DFT results

## intermetallic MoRu3 [P-6m2, hexagonal]
PBEsol results
basal-plane ρλ: 5.164 10⁻¹⁶ Ω m²
ρλ product along [001]: 6.460 10⁻¹⁶ Ω m²

## HfZr2CN2 [P3m1, trigonal]
PBEsol results
basal-plane ρλ: 8.612 10⁻¹⁶ Ω m²
ρλ product along [001]: 9.465 10⁻¹⁶ Ω m²
νH: 0.227
polycrystalline longitudinal sound velocity: 7.309 km s⁻¹
polycrystalline transverse sound velocity: 4.345 km s⁻¹
Debye temperature ΘD from the average sound velocity: 626.0 K

## B1 TaC, +1.2% strain applied along the [001] axis
PBE results
basal-plane ρλ: 7.084 10⁻¹⁶ Ω m²
ρλ product along [001]: 7.159 10⁻¹⁶ Ω m²
strain-induced change in total energy: 2.666 meV per atom
σ_uniaxial (tensile > 0): 6.778 GPa

## face-centered cubic Ti, biaxially strained by +1.6% in the (111) plane
optB86b-vdW results
basal-plane ρλ: 5.314 10⁻¹⁶ Ω m²
ρλ product along [001]: 5.801 10⁻¹⁶ Ω m²
strain-induced change in total energy: 4.658 meV per atom
mean biaxial stress (tension positive): 3.101 GPa